First-principles data

a-SiO2 with OH coverage of 4.1 nm⁻², N atom (bonded to O and Si of the surface; accepting an H bond from O) of adsorbed atomic N, adsorption density 0.69 nm⁻²; HSE06 ΔSCF on r2SCAN+rVV10 geometries (remark: its lab check passed, but had no case like this; one small patch, and a learned potential made the glass; the surface is metastable, as it has a lower form; a bond of the surface opens; less sure, as electrons probably drifted into a level that the hole pulls down; about the mean of a spin-split line); core-level N 1s binding energy (from the vacuum level of the adsorbate-free surface, calibrated to one measured line) 406.06 eV
(0001)-oriented wurtzite-phase ZnO, surface-hydroxylated to 5.6 bridging OH groups/nm², N atom (in C8H21N2Sn; bonded to 2 C and Sn, and to Zn of the surface; one of 2 alike) of the adsorbed product of the step O-H* + Sn(tBu)(NMe2)3 → O-Sn(tBu)(NMe2)2* + HNMe2, adsorption density 0.92 nm⁻²; HSE06 ΔSCF on r2SCAN+rVV10 geometries (remark: its lab check passed, but had no case like this; the slab has an unscreened polarization field; the slab's own field lowers the top's lines by roughly 0.2 eV against the substrate's; the product may have lower forms); core-level N 1s binding energy (from the vacuum level of the adsorbate-free surface, calibrated to one measured line) 401.49 eV
bare (0001)-oriented β-Si3N4 surface, N atom (bonded to C and W) of intact adsorbed W(NtBu)2(NMe2)2, adsorption density 0.67 nm⁻²; PBEsol ΔSCF on r2SCAN+rVV10 geometries (remark: its lab check passed, but had no case like this; the surface is metastable, as it has a lower form; partly dissociated, with a bond stretched by over 18%; less sure, as electrons probably drifted into a level that the hole pulls down); core-level N 1s binding energy (from the vacuum level of the adsorbate-free surface, calibrated to one measured line) 403.47 eV; core-level N 1s binding-energy shift (relative to the substrate's own line) 0.65 eV
hydroxylated monoclinic HfO2(001) surface (7.6 bridging OH/nm²), N atom (bonded to 2 C and Hf, and to Hf of the surface; one of 2 alike) of intact adsorbed Hf(NMe2)4, adsorption density 0.95 nm⁻²; PBEsol ΔSCF on r2SCAN+rVV10 geometries (remark: its lab check passed, but had no case like this; at best metastable, as a reacted form is lower); core-level N 1s binding energy (from the vacuum level of the adsorbate-free surface, calibrated to one measured line) 402.80 eV
bare Rh(111), N atom (bonded to 2 C and Hf, and to Rh of the surface; one of 2 alike) of intact adsorbed HfCp(NMe2)3, coverage 1.01 per nm²; r2SCAN ΔSCF on r2SCAN+rVV10 geometries (remark: its lab check passed, but had no case like this; partly dissociated, with a bond stretched by over 18%); core-level N 1s binding energy (from the Fermi level, calibrated to one measured line) 398.64 eV
NH2/H-terminated AlN(10-10) (one NH2 on each top-layer Al, one H on each top-layer N), N atom (in C2H8AlN2; bonded to H, N and Al; accepting 2 H bonds from N, donating an H bond to N) of the adsorbed product of the step N-AlEt2* + N2H4 → N-AlEt(NHNH2)* + C2H6 (earlier: AlEt3 monomer binds at N-H and loses Et as C2H6), adsorption density 1.08 nm⁻²; PBEsol ΔSCF on r2SCAN+rVV10 geometries (remark: its lab check passed, but had no case like this; the product may have lower forms); core-level N 1s binding energy (from the vacuum level of the adsorbate-free surface, calibrated to one measured line) 402.31 eV; core-level N 1s binding-energy shift (relative to the substrate's own line) 1.37 eV
fluorine-passivated Si(100)-2×1 surface with a single F on every dimer atom, N atom (bonded to 2 C and Ta; one of 4 alike) of intact adsorbed Ta(NMe2)5, adsorption density 0.85 nm⁻²; HSE06 ΔSCF on r2SCAN+rVV10 geometries (remark: its lab check passed, but had no case like this; at best metastable, as a reacted form is lower); core-level N 1s binding energy (from the vacuum level of the adsorbate-free surface, calibrated to one measured line) 403.82 eV
a-HfO2 between two TaN(001) contacts (4.8 extra O/nm²), added N atom (bonded to 1 Ta at 1.85 Å and 2 Hf at 2.14 to 2.19 Å; 2.1 Å into the amorphous HfO2 from the electrode's outer plane) at N on O's site (2.1 Å into the amorphous HfO2 from the electrode's outer plane) in a stack; LAK ΔSCF on r2SCAN geometries (remark: atoms' shifts narrowly missed their lab check; one small model of the interface; the stack has a lower, rebuilt form; includes a wider rearrangement of the stack); core-level N 1s binding energy (from the Fermi level, calibrated to one measured line) 396.21 eV; core-level N 1s binding-energy shift (relative to the mean line inside the electrode without the defect) -1.76 eV
amorphous Ta2O5 with 4.7 OH per nm², N atom (in C12H29N3Ta; bonded to C and Ta) of the adsorbed product of the step O-H* + Ta(NtBu)(NEt2)3 → O-Ta(NtBu)(NEt2)2* + HNEt2, coverage 0.79 per nm²; HSE06 ΔSCF on r2SCAN+rVV10 geometries (remark: its lab check passed, but had no case like this; one small patch, and a learned potential made the glass; the surface is metastable, as it has a lower form; the product may have lower forms); core-level N 1s binding energy (from the vacuum level of the adsorbate-free surface, calibrated to one measured line) 400.50 eV
bare (010)-oriented β-Ga2O3 surface, N atom (in NH2; bonded to 2 H, and to 2 Ga of the surface) of the adsorbed product of the step NH3 → NH2* + H* (NH3 dissociates at a bond to H), adsorption density 0.73 nm⁻²; r2SCAN ΔSCF on r2SCAN+rVV10 geometries (remark: its lab check passed, but had no case like this; the surface is metastable, as it has a lower form; the product may have lower forms); core-level N 1s binding energy (from the vacuum level of the adsorbate-free surface, calibrated to one measured line) 405.30 eV
clean C54 TiSi2(001) surface, N atom (bonded to 2 C, and to Ti of the surface; one of 2 alike) of intact adsorbed Sn(NMe2)4, adsorption density 0.64 nm⁻²; PBEsol ΔSCF on r2SCAN+rVV10 geometries (remark: its lab check passed, but had no case like this; the thin slab distorts; the surface is metastable, as it has a lower form; partly dissociated, with a bond stretched by over 18%; at best metastable, as a reacted form is lower); core-level N 1s binding energy (from the Fermi level, calibrated to one measured line) 398.14 eV
bare GaN(10-10) surface, surface N atom (bonded to 3 Ga, and to Al of the adsorbate; 0.1 Å above the adsorbate-free surface's top heavy atom; one of 2 alike) beside reacted AlMe3 (split into CH3Al (on Ga and N) and 2 × CH3 (on Ga)), adsorption density 1.01 nm⁻²; r2SCAN ΔSCF on r2SCAN+rVV10 geometries (remark: its lab check passed, but had no case like this; other products may be lower); core-level N 1s binding energy (from the vacuum level of the adsorbate-free surface, calibrated to one measured line) 401.65 eV; core-level N 1s binding-energy shift (relative to the substrate's own line) -0.14 eV; initial-state part of the N 1s shift (relative to the substrate's own line) -0.30 eV; final-state (screening) part of the N 1s shift (relative to the substrate's own line) 0.16 eV
TiN(111), with a full layer of NH in the places of the next N, surface N atom (bonded to 3 Ti, and to In of the adsorbate; level with the adsorbate-free surface's top heavy atom) beside the adsorbed product of the step N-H* + InMe3 → N-InMe2* + CH4, coverage 1.08 per nm²; r2SCAN ΔSCF on r2SCAN+rVV10 geometries (remark: its lab check passed, but had no case like this; an idealized termination; the product may have lower forms); core-level N 1s binding energy (from the Fermi level, calibrated to one measured line) 396.03 eV; core-level N 1s binding-energy shift (relative to the substrate's own line) -1.19 eV; initial-state part of the N 1s shift (relative to the substrate's own line) -1.17 eV; final-state (screening) part of the N 1s shift (relative to the substrate's own line) -0.02 eV
HfO2/SiO2 on Si0.75Ge0.25(001) pseudomorphically strained to Si, added N atom (bonded to 2 H at 1.00 to 1.01 Å and 1 Si at 1.70 Å; 0.3 Å into the amorphous SiO2 from the Si0.75Ge0.25/SiO2 interface at the channel's upper face) at a Si dangling bond (backed by one Ge, one O and one Si) with added NH2 (charge 0; 0.3 Å into the amorphous SiO2 from the Si0.75Ge0.25/SiO2 interface at the channel's upper face) in a stack; r2SCAN ΔSCF on HSE06 geometries (remark: atoms' shifts narrowly missed their lab check; one small model of the interface; the alloy is an ordered stand-in); core-level N 1s binding energy (from the valence band maximum of Si0.75Ge0.25, calibrated to one measured line) 397.97 eV
Ge(100)-p(2×2) (clean, buckled dimers), N atom (bonded to 2 C and Hf; one of 2 alike) of intact adsorbed Hf(NMe2)4, adsorption density 0.78 nm⁻²; PBEsol ΔSCF on r2SCAN+rVV10 geometries (remark: its lab check passed, but had no case like this); core-level N 1s binding energy (from the vacuum level of the adsorbate-free surface, calibrated to one measured line) 403.21 eV
amorphous SiO2 sandwiched between Ru(0001) electrodes with 1.1 additional O atoms/nm², added N atom (bonded to 2 Si at 1.65 Å with an angle of 135°; 4.4 Å into the amorphous SiO2 from the electrode's outer plane) at N on O's site (4.4 Å into the amorphous SiO2 from the electrode's outer plane) in a stack; LAK ΔSCF on r2SCAN geometries (remark: atoms' shifts narrowly missed their lab check; one small model of the interface; the oxide's binding energies are probably too high); core-level N 1s binding energy (from the Fermi level, calibrated to one measured line) 394.32 eV
hydroxylated monoclinic ZrO2(001) surface (7.5 bridging OH/nm²), N atom (in C6H18N3Zr; bonded to 2 C and Zr; one of 2 alike) of the adsorbed product of the step O-H* + Zr(NMe2)4 → O-Zr(NMe2)3* + HNMe2, adsorption density 0.93 nm⁻²; HSE06 ΔSCF on r2SCAN+rVV10 geometries (remark: its lab check passed, but had no case like this; the product may have lower forms); core-level N 1s binding energy (from the vacuum level of the adsorbate-free surface, calibrated to one measured line) 402.41 eV
bilayer of a-Al2O3 on top of a-InGaZn4O7, added N atom (bonded to 1 O at 1.54 Å and 3 Al at 1.89 to 1.96 Å; 5.3 Å into the amorphous Al2O3 from the interface) at an O vacancy with added N (charge +1; 5.3 Å into the amorphous Al2O3 from the interface) in a stack; HSE06 ΔSCF (remark: atoms' shifts narrowly missed their lab check; one small model of the interface); core-level N 1s binding energy (on a scale that puts the mean O 1s line of the amorphous Al2O3 at 531 eV, calibrated to one measured line of each element) 399.26 eV
clean Pd(111), N atom (in NH2; bonded to 2 H, and to 2 Pd of the surface; one of 2 alike) of the adsorbed product of the step N2H4 → NH2* + NH2* (N2H4 dissociates at its N-N bond), adsorption density 0.95 nm⁻²; r2SCAN ΔSCF on r2SCAN+rVV10 geometries (remark: the product may have lower forms); core-level N 1s binding energy (from the Fermi level, calibrated to one measured line) 397.77 eV
Si0.5Ge0.5(100), with OH on each dimer's Si and H on its Ge, on alternate sides of the row, N atom (in F2N; bonded to 2 F, and to Ge of the surface) of reacted NF3 (split into F2N (on Ge) and F (on Si)), coverage 0.82 per nm²; HSE06 ΔSCF on r2SCAN+rVV10 geometries (remark: one random arrangement of the alloy; other products may be lower; less sure, as electrons probably drifted into a level that the hole pulls down); core-level N 1s binding energy (from the vacuum level of the adsorbate-free surface, calibrated to one measured line) 406.60 eV
bare NiAl(110) surface, N atom (in a molecule with no bond to the surface; bonded to 2 C and Ta; N-C 1.45 Å, N-Ta 1.97 Å) of intact adsorbed Ta(NMe2)5, adsorption density 1.08 nm⁻²; RPBE ΔSCF on r2SCAN+rVV10 geometries (remark: its lab check passed, but had no case like this; the hole is probably overscreened in this small cell; a charge-transfer final state, so the main line may lie higher); core-level N 1s binding energy (from the Fermi level, calibrated to one measured line) 398.79 eV
bare Ir(111), N atom (in C2H6N; bonded to 2 C, and to Ir of the surface) of the adsorbed product of the step Ta(NMe2)5 → Ta(NMe2)4* + NMe2*, coverage 0.98 per nm²; PBEsol ΔSCF on r2SCAN+rVV10 geometries (remark: its lab check passed, but had no case like this; the product may have lower forms); core-level N 1s binding energy (from the Fermi level, calibrated to one measured line) 397.76 eV
rutile SnO2(110) hydroxylated to 4.7 terminal OH and 4.7 bridging OH per nm², N atom (in H3N2; bonded to 2 H and N; accepting an H bond from O, donating an H bond to O) of the adsorbed product of the step OH* + N2H4 → NHNH2* + H2O, adsorption density 0.78 nm⁻²; r2SCAN ΔSCF on r2SCAN+rVV10 geometries (remark: its lab check passed, but had no case like this; the product may have lower forms); core-level N 1s binding energy (from the vacuum level of the adsorbate-free surface, calibrated to one measured line) 405.70 eV
hydroxylated h-La2O3(0001) with 10.0 OH nm⁻², N atom (in C6H6N; bonded to H and C, and to 2 La of the surface) of the adsorbed product of the step OH* + aniline → NHPh* + H2O, adsorption density 0.83 nm⁻²; HSE06 ΔSCF on r2SCAN+rVV10 geometries (remark: its lab check passed, but had no case like this; one of several forms of this termination; the surface is metastable, as it has a lower form; the product may have lower forms; a little less sure, as it converged slowly); core-level N 1s binding energy (from the vacuum level of the adsorbate-free surface, calibrated to one measured line) 400.78 eV